Relaxed structures from a DFT study of these cases:
- solid Al(C8H11N2)2(Me) (C8H11N2 has SMILES CC(C)N=Cc1ccc[n-]1); molecular crystal
- gaseous Al(C8H11N2)2(Me) (C8H11N2 has SMILES CC(C)N=Cc1ccc[n-]1)

They can include metastable forms, forms that only their symmetry keeps from distorting, and reference structures, such as a clean host or a free molecule. Many lattices were held, and may come from another functional.

The crystal (AlC17H25N4), relaxed in rev-vdW-DF2 with the lattice free:
{"group": "P2_1/c", "cell": {"a": 22.945, "b": 9.255, "c": 16.636, "beta": 101.43}, "sites": [["Al", "4e", 0.1319, 0.7028, 0.3529], ["Al", "4e", 0.3693, 0.0404, 0.1822], ["C", "4e", 0.01, 0.212, 0.1682], ["C", "4e", 0.0276, 0.1667, 0.0874], ["C", "4e", 0.0499, 0.5759, 0.8718], ["C", "4e", 0.0597, 0.2008, 0.7218], ["C", "4e", 0.068, 0.702, 0.1703], ["C", "4e", 0.0837, 0.658, 0.0967], ["C", "4e", 0.1073, 0.5129, 0.8946], ["C", "4e", 0.1254, 0.546, 0.4329], ["C", "4e", 0.1279, 0.1241, 0.4228], ["C", "4e", 0.1422, 0.6038, 0.1169], ["C", "4e", 0.1595, 0.6181, 0.2023], ["C", "4e", 0.1832, 0.508, 0.6933], ["C", "4e", 0.1905, 0.1158, 0.4383], ["C", "4e", 0.2051, 0.5254, 0.9188], ["C", "4e", 0.2071, 0.2425, 0.148], ["C", "4e", 0.2142, 0.6004, 0.2592], ["C", "4e", 0.2283, 0.0857, 0.1604], ["C", "4e", 0.2719, 0.6369, 0.3953], ["C", "4e", 0.2937, 0.0186, 0.9117], ["C", "4e", 0.2946, 0.1193, 0.2903], ["C", "4e", 0.2999, 0.7397, 0.6239], ["C", "4e", 0.315, 0.6283, 0.092], ["C", "4e", 0.3201, 0.7308, 0.3694], ["C", "4e", 0.353, 0.1093, 0.3389], ["C", "4e", 0.3613, 0.2235, 0.1181], ["C", "4e", 0.3751, 0.6388, 0.0849], ["C", "4e", 0.3773, 0.1351, 0.4216], ["C", "4e", 0.394, 0.7233, 0.6136], ["C", "4e", 0.4378, 0.0963, 0.4329], ["C", "4e", 0.4392, 0.0245, 0.7803], ["C", "4e", 0.4476, 0.0491, 0.3565], ["C", "4e", 0.4496, 0.6496, 0.6268], ["C", "4e", 0.4818, 0.6268, 0.4045], ["C", "4e", 0.4931, 0.5625, 0.3239], ["H", "4e", 0.0019, 0.113, 0.2017], ["H", "4e", 0.0088, 0.6088, 0.4527], ["H", "4e", 0.0099, 0.5123, 0.875], ["H", "4e", 0.0266, 0.7496, 0.6794], ["H", "4e", 0.039, 0.2367, 0.5547], ["H", "4e", 0.0454, 0.1546, 0.7758], ["H", "4e", 0.056, 0.6662, 0.0357], ["H", "4e", 0.0668, 0.0958, 0.0996], ["H", "4e", 0.0751, 0.1115, 0.6873], ["H", "4e", 0.0856, 0.0217, 0.9119], ["H", "4e", 0.0981, 0.2286, 0.2441], ["H", "4e", 0.1009, 0.2174, 0.4313], ["H", "4e", 0.1206, 0.5936, 0.4922], ["H", "4e", 0.1429, 0.5242, 0.6459], ["H", "4e", 0.164, 0.0275, 0.9451], ["H", "4e", 0.165, 0.2485, 0.1029], ["H", "4e", 0.1687, 0.561, 0.0749], ["H", "4e", 0.1703, 0.0425, 0.2472], ["H", "4e", 0.1993, 0.2113, 0.706], ["H", "4e", 0.2017, 0.615, 0.7122], ["H", "4e", 0.2218, 0.201, 0.4622], ["H", "4e", 0.2339, 0.0419, 0.1005], ["H", "4e", 0.2401, 0.1901, 0.6257], ["H", "4e", 0.2491, 0.5723, 0.9236], ["H", "4e", 0.2532, 0.5547, 0.2391], ["H", "4e", 0.2572, 0.7069, 0.637], ["H", "4e", 0.2578, 0.1605, 0.3172], ["H", "4e", 0.2591, 0.0865, 0.93], ["H", "4e", 0.2617, 0.681, 0.4526], ["H", "4e", 0.2856, 0.5363, 0.0755], ["H", "4e", 0.3037, 0.6599, 0.8516], ["H", "4e", 0.3061, 0.067, 0.8568], ["H", "4e", 0.3233, 0.2163, 0.0657], ["H", "4e", 0.3334, 0.0206, 0.9614], ["H", "4e", 0.3353, 0.6829, 0.3164], ["H", "4e", 0.351, 0.1869, 0.6569], ["H", "4e", 0.3537, 0.1747, 0.4677], ["H", "4e", 0.3584, 0.7406, 0.4206], ["H", "4e", 0.4006, 0.2443, 0.5937], ["H", "4e", 0.4009, 0.5478, 0.2605], ["H", "4e", 0.4016, 0.557, 0.0618], ["H", "4e", 0.4262, 0.1075, 0.821], ["H", "4e", 0.4482, 0.0792, 0.7252], ["H", "4e", 0.4486, 0.714, 0.3918], ["H", "4e", 0.4647, 0.5431, 0.4411], ["H", "4e", 0.4709, 0.1016, 0.4895], ["H", "4e", 0.4771, 0.1715, 0.0585], ["H", "4e", 0.4883, 0.6991, 0.6079], ["H", "4e", 0.4888, 0.0111, 0.3406], ["H", "4e", 0.4992, 0.1526, 0.2163], ["N", "4e", 0.0475, 0.7112, 0.8494], ["N", "4e", 0.1136, 0.6774, 0.2347], ["N", "4e", 0.155, 0.6042, 0.8922], ["N", "4e", 0.2159, 0.6451, 0.334], ["N", "4e", 0.2875, 0.0765, 0.2145], ["N", "4e", 0.3476, 0.649, 0.6374], ["N", "4e", 0.3965, 0.0572, 0.2992], ["N", "4e", 0.4517, 0.5234, 0.6622]]}

A free molecule (1 Al, 17 C, 25 H and 4 N atoms), relaxed in rev-vdW-DF2:
47
pbc="F F F"
H -0.643 -4.687 1.866
H 4.434 1.605 -1.853
H 0.295 -3.036 3.821
H 2.997 0.415 -3.84
H -0.978 -3.136 -0.335
H 2.851 1.569 0.35
H 0.857 -0.109 3.746
H 0.234 -0.722 -3.782
H -1.208 2.711 2.559
H -0.037 3.777 3.383
H -0.404 2.166 4.055
H 3.017 1.696 2.524
H 2.115 1.712 4.058
H 2.487 3.242 3.241
H -1.098 -3.28 -2.446
H -1.219 -2.456 -4.017
H -2.685 -3.08 -3.236
H -2.86 0.683 -2.733
H -3.695 -0.705 -3.483
H -2.164 -0.107 -4.171
H 0.988 2.724 1.374
H -2.522 -1.431 -1.419
H -2.329 1.254 1.067
H -2.549 1.254 -0.691
H -1.487 2.449 0.067
C -0.443 -3.622 1.788
C 3.428 1.2 -1.786
C 0.039 -2.771 2.798
C 2.688 0.589 -2.812
C -0.621 -2.831 0.645
C 2.619 1.189 -0.641
C 0.134 -1.496 2.222
C 1.457 0.231 -2.243
C 0.553 -0.227 2.696
C 0.299 -0.43 -2.725
N -0.277 -1.541 0.896
N 1.42 0.608 -0.908
N 0.545 0.766 1.85
N -0.665 -0.652 -1.874
C -0.265 2.732 3.12
C 2.202 2.193 3.071
C -1.716 -2.596 -3.045
C -2.71 -0.285 -3.23
C 0.881 2.129 2.298
C -1.93 -1.254 -2.334
C -1.802 1.39 0.106
Al -0.234 0.171 -0.001

A free molecule (1 Al, 17 C, 25 H and 4 N atoms), relaxed in rev-vdW-DF2:
47
pbc="F F F"
H 1.224 -4.746 1.337
H 3.372 3.07 -2.189
H 1.891 -3.021 3.34
H 2.088 1.617 -4.105
H 0.033 -3.246 -0.586
H 2.229 2.381 0.173
H 1.449 -0.081 3.557
H -0.15 -0.344 -3.837
H -1.589 1.967 2.994
H -0.703 3.296 3.791
H -0.428 1.609 4.3
H 2.07 2.028 3.939
H 1.802 3.647 3.267
H 2.679 2.421 2.313
H -0.414 -3.279 -2.659
H -1.026 -2.424 -4.093
H -2.089 -3.54 -3.213
H -3.327 -0.08 -2.244
H -3.805 -1.604 -3.042
H -2.659 -0.498 -3.843
H 0.274 2.795 1.555
H -2.153 -2.065 -1.247
H -2.405 0.329 1.506
H -2.9 0.375 -0.194
H -2.168 1.802 0.552
C 1.049 -3.674 1.368
C 2.562 2.36 -2.045
C 1.392 -2.786 2.402
C 1.9 1.614 -3.034
C 0.432 -2.91 0.367
C 1.978 2.014 -0.818
C 0.967 -1.517 1.984
C 0.94 0.843 -2.363
C 1.028 -0.218 2.551
C -0.017 -0.12 -2.77
N 0.375 -1.602 0.731
N 0.991 1.098 -1
N 0.558 0.772 1.844
N -0.722 -0.699 -1.837
C -0.626 2.258 3.432
C 1.844 2.578 3.012
C -1.297 -2.786 -3.089
C -2.968 -0.909 -2.868
C 0.508 2.133 2.407
C -1.796 -1.641 -2.201
C -2.115 0.699 0.507
Al -0.28 0.084 0.051
